Formula, Symmetry, System, Method, Remark, Result
Sr2CaAu2, "P4/mbm, No. 127", "(100) facet, 12.1 Å thin film", BLYP, -, work function Φ 1.30 eV
W2MoAl3N6, "P3m1, No. 156", "neutral W on the Mo site, supercell of 48 atoms", GGA-PBEsol, "doubtful: the cells may differ in a second way, such as a distortion that only some of them made, so their differences needn't come from the stated change", density of states within about 0.4 eV of the Fermi energy 0.325 states/eV per atom; net μ_spin per cell 0.000 Bohr magnetons; highest spin magnetic moment among all atomic sites 0.000 Bohr magnetons
SrIr2Ge2, "I4/mmm, No. 139", "Ag substituting for Ir, 1/10 substitution", HSE, -, energy of substitution 2.19 eV
MgYGe, I4/mmm, "(001) surface, 7.6 Å film", AM05, -, E_surf 1.02 J m⁻²
hexagonal potassium bismuthide, "P6_3/mmc, No. 194", "Se substituting for Bi, 1/6 substitution", r²SCAN, -, unit-cell edge length a 6.146 Å; c-axis length 10.96 Å; average of the 11 shortest interatomic distances from the doping site 3.838 Å; per-atom volume change ΔV/V0 -0.845 %
Mn3Si, Fm-3m, "Cr substituting for Si, 1 in 8", r²SCAN, doubtful, unit-cell edge length a 5.961 Å; average of the 8 shortest interatomic distances from the doping site 2.630 Å; per-atom volume change ΔV/V0 22.47 %
TaAu4, I4/mmm, "Nb substituting for Ta, 1 in 5", r²SCAN, -, density of states within about 0.4 eV of the Fermi energy 0.434 states/eV per atom
Co2Cu3NiAl6, Pm, -, GGA-PBEsol, -, density of states within about 0.4 eV of the Fermi energy 0.383 states/eV per atom; ΔE_mix vs. P2/m Co5NiAl6 and P2/m Cu5NiAl6 -26.29 meV atom⁻¹
RhIn2, "P-62m, No. 189", "(10-10) facet, 19.2 Å thin film", PET-OMAD-S (machine-learned potential), -, E_surf 1.06 J m⁻²
Nb2TiVO8, "Cmmm, No. 65", -, GGA-PBEsol, -, formation enthalpy -2.71 eV per atom
AgIn3, "Pm-3m, No. 221", -, r²SCAN, -, unit-cell edge length a 6.721 Å
ScHfAg, Pnma, -, MACE-MPA-0 (machine-learned potential), -, Voigt–Reuss–Hill shear modulus 37.93 GPa; Hill Young's modulus EH 98.66 GPa; νH 0.300; polycrystalline P-wave velocity 3.908 km/s; aggregate shear-wave velocity VS 2.087 km/s; θD^el 251.3 K
Hf3Ge2, "P4/mbm, No. 127", "Be substituting for Ge, 1/12 substitution", HSE, -, energy of substitution 1.64 eV
NbWMo2Si2Ge6, Imm2, -, WC, -, density of states within about 0.4 eV of the Fermi energy 0.300 states/eV per atom
Au4AgCu2, "Pbam, No. 55", "Li substituting for Au (12-fold site), 1/16 substitution", vdW-DF-cx, doubtful: it includes the strain energy of another functional's geometry, energy of substitution -0.84 eV
TiNbMn4, "P-3m1, No. 164", -, r²SCAN, "doubtful: the cells may be in different spin or electronic states, so their differences needn't come from the stated change", density of states within about 0.4 eV of the Fermi energy 1.321 states/eV per atom; Voigt–Reuss–Hill shear modulus 51.64 GPa; Hill Young's modulus EH 145.0 GPa; c11 318.8 GPa; c12 243.2 GPa; c13 188.0 GPa
CsRbF4, Cmmm, -, DFT-LDA, -, atomic volume 18.0 Å3/atom
Fe7Co2, "P-3m1, No. 164", -, PET-OMat-S (machine-learned potential), -, c44 80.07 GPa; νH 0.279; polycrystalline P-wave velocity 5.969 km/s; aggregate shear-wave velocity VS 3.307 km/s; θD^el 485.9 K
Li9Si2Ge, "Immm, No. 71", -, optPBE-vdW, -, atomic volume 14.8 Å3/atom
Pb2SeBr2, R-3m, -, r²SCANh, -, calculated VBM–CBM gap 2.22 eV
ordered In0.25Ga0.75Se, "Pmm2, No. 25", "P substituting for Se (site 2 of 4), 1/16 substitution", r²SCAN+rVV10, doubtful: it includes the strain energy of another functional's geometry, energy of substitution 1.73 eV
Ta6Mo3W2Co, "Immm, No. 71", -, r²SCAN, -, mean interatomic distance between tungsten and its 8 nearest neighbouring atoms 2.770 Å
gadolinium tetraboride, "P4/mbm, No. 127", "N substituting for B (site 3 of 3), 1/32 substitution", GGA-PBEsol, -, unit-cell edge length a 7.081 Å; c-axis length 3.996 Å; average of the 5 shortest interatomic distances from the doping site 1.785 Å; per-atom volume change ΔV/V0 -0.666 %
V2Ni13, "P-1, No. 2", "neutral vacancy on the vanadium sublattice, supercell of 30 atoms", r²SCAN, doubtful, density of states within about 0.4 eV of the Fermi energy 1.095 states/eV per atom; DOS spin polarization near EF -49.85 %; net μ_spin per cell 11.21 Bohr magnetons; highest spin magnetic moment among all atomic sites 0.784 Bohr magnetons
wolframite-type indium vanadate, -, "(001) facet, 7.4 Å thin film", HSE, -, CBM depth below vacuum 4.33 eV
YHfN2, "R-3m, No. 166", "(11-20) facet, 8.2 Å thin film", optB88-vdW, -, work function Φ 2.98 eV
InAl5P3As3, "P3m1, No. 156", "neutral P on the As site (site 1 of 3), 36-atom supercell, elemental reference states", GGA-PBEsol, -, E_form -0.28 eV
Cd5HgSeTe5, "P3m1, No. 156", "neutral Te self-interstitial, supercell of 36 atoms", HISS, -, calculated largest gap near EF 1.375 eV; calculated energy separation between the highest filled and lowest empty states 1.375 eV
MgTiO3, P-1, "(001) surface, 10.1 Å film", rigid-ion Morse (force field), -, E_surf 0.89 J m⁻²
Mg2GeSiAs4, "I-4, No. 82", -, MACE-MPA-0+D3(BJ) (machine-learned potential), -, Voigt–Reuss–Hill shear modulus 21.45 GPa; Hill Young's modulus EH 58.05 GPa; c11 100.5 GPa; c12 64.73 GPa; c13 58.54 GPa; c33 62.48 GPa
Sc2ZrCo3, "P-3m1, No. 164", "Ni substituting for Co (next to 4 Sc and 4 Zr), 1/18 substitution", r²SCAN, -, density of states within about 0.4 eV of the Fermi energy 0.402 states/eV per atom; DOS spin polarization near EF 38.82 %; net μ_spin per cell 8.99 Bohr magnetons; highest spin magnetic moment among all atomic sites 1.247 Bohr magnetons
RhPt4Al5, "P4/m, No. 83", "(110) facet, 4.8 Å thin film", r²SCAN, -, density of states within about 0.2 eV of the Fermi energy 0.454 states/eV per atom